DFT results

| compound | symmetry | case | functional | remark | result |
|---|---|---|---|---|---|
| alpha-Ta2C | P-3m1 | Ge substituting for C, 1 in 9 | PBEsol | - | density of states within about 0.4 eV of the Fermi level 0.363 states/eV per atom |
| Hf<sub>2</sub>TaSSe<sub>5</sub> | - | neutral vacant Se site (VSe) (site 1 of 5) in a sheet, supercell of 27 atoms | r²SCAN+D3(BJ)+SOC | doubtful | density of states within about 0.4 eV of the Fermi level 0.337 states/eV per atom |
| hafnium tin sulfide HfSn<sub>2</sub>S<sub>6</sub> | - | Bi-for-Sn substitution (BiSn) in a sheet, substituted fraction x = 1/8 | TM | - | work function 6.57 eV |
| SnS2 | - | O substituting for S in a sheet, 1 in 24 | LDA | doubtful: it includes the strain energy of another functional's geometry | substitution energy -1.53 eV |
| Zr5Ge3N | P63/mcm | C substituting for N, 1 in 4 | r²SCAN | - | density of states within about 0.4 eV of the Fermi level 0.444 states/eV per atom |
| U<sub>2</sub>Ir<sub>2</sub>Sn intermetallic | P4/mbm | (100) facet, t<sub>film</sub> = 7.6 Å | LDA | - | net moment 0.59 μB/atom |
| TaMn<sub>4</sub>Al<sub>3</sub> intermetallic | P4/mmm | (110) facet, t<sub>film</sub> = 4.2 Å | PBEsol | - | work function 4.68 eV |
| indium titanate (In<sub>2</sub>TiO<sub>5</sub>) | Cmcm | - | r²SCAN+D3(BJ)-ATM | - | theoretical widest gap near the Fermi level 3.198 eV; theoretical gap between filled and empty levels 3.198 eV |
| strontium iron tantalum oxide Sr<sub>2</sub>FeTaO<sub>6</sub> | P2<sub>1</sub>/c | (010) facet, t<sub>film</sub> = 5.6 Å | PBEsol | not the ground state | surface energy 0.97 J/m2 |
| Rb<sub>2</sub>AsP<sub>2</sub> | Fmmm | Pb-for-As substitution (PbAs), substituted fraction x = 1/6 | r²SCAN | - | lattice constant a 9.346 Å; lattice constant b 9.802 Å; lattice constant c 14.84 Å; mean distance from the doped site to its 2 nearest neighbours 2.627 Å; change in volume per atom 1.961 % |
| magnesium telluride (MgTe) | R-3m | 2D form, 2-layer stack | r²SCAN+D4 | - | ionization energy 6.03 eV |
| TiCuSn4 | P4/mcc | (101) surface, 8.4 Å film | PBEsol | - | mean distance to the nearest neighbour 2.674 Å; distance between the film's outermost nuclei 6.814 Å; shortest distance between two atoms 2.498 Å |
| HfIrAl<sub>2</sub> intermetallic | Cmcm | - | r²SCAN+SOC | doubtful: it includes the strain energy of another functional's geometry | energy of formation -0.84 eV/atom |
| trigonal lithium hexafluorozirconate | - | (11-20) facet, t<sub>film</sub> = 10.0 Å | r²SCAN | - | ionization energy 8.67 eV |
| ZnCdSb2Te4Cl2 | C2/m | - | PET-MAD-S 1.6 (machine-learned potential) | - | highest zone-centre vibration of the computed cell 211.4 cm⁻¹ |
| LiAlP<sub>2</sub>S<sub>6</sub> | C2/c | 2D form, 2-layer stack | PET-OMat-S+D3(BJ) (machine-learned potential) | - | cleavage energy 0.31 J/m2 |
| Na3TaS4 | I-42m | (100) surface, 9.2 Å film | PBEsol | - | surface energy 0.40 J/m2 |
| ScCoBN | P4/nmm | - | LDA | doubtful: it includes the strain energy of another functional's geometry | energy of formation -1.35 eV/atom |
| V15W | Cmmm | Ti substituting for V (site 4 of 7), 6.67% Ti | AM05 | - | density of states within about 0.4 eV of the Fermi level 1.628 states/eV per atom |
| Mg<sub>3</sub>IrAu<sub>2</sub> intermetallic | P4/mmm | (110) facet, t<sub>film</sub> = 4.4 Å | HSE06 | - | density of states within about 0.2 eV of the Fermi level 0.418 states/eV per atom |
| MgGa<sub>2</sub> intermetallic | - | (0001) surface slab, thickness ≈ 10 Å, Al substituted for the outermost Ga | LDA | doubtful | density of states within about 0.2 eV of the Fermi level 0.450 states/eV per atom |
| Y<sub>3</sub>Zn<sub>2</sub>Ag intermetallic | P-3m1 | - | SCAN | - | theoretical band gap 0.00 eV |
| scandium vanadium boride ScV<sub>3</sub>B<sub>8</sub> | P6/mmm | neutral vacant B site (Va<sub>B</sub>) (site 2 of 2), supercell of 48 atoms | r²SCAN | - | mean outward shift of the defect site's first shell of neighbours -0.030 Å; largest shift of a host atom 0.056 Å |
| magnesium iridium gallium germanide Mg<sub>3</sub>IrGa<sub>3</sub>Ge<sub>2</sub> | P-62m | (10-10) facet, t<sub>film</sub> = 5.9 Å | r²SCAN | - | surface energy 0.88 J/m2 |